Formula, Space group, Method, Density of states within about 0.4 eV of the Fermi energy [states/eV per atom]
MoW4Nb, Amm2, DFT (r2SCAN), 0.418
Ru3AgYb2Si4, C222, optB88-vdW, 0.502